harmonic transition-state theory on r2SCAN+rVV10//rev-vdW-DF2 run on reaction SiCl2N(C(CH3)(NCH3))(CH3)* → SiClN(C(CH3)(NCH3))(CH3)* + Cl* on Sc/Si-terminated ScSi(010) (axes c < a < b) (remark: the same calculation in rev-vdW-DF2 missed its lab check on barriers) finished: log10 k_fwd (s⁻¹) at 200 °C = 10.5, log10 k_fwd (s⁻¹) at 300 °C = 10.8, log10 k_fwd (s⁻¹) at 400 °C = 11.0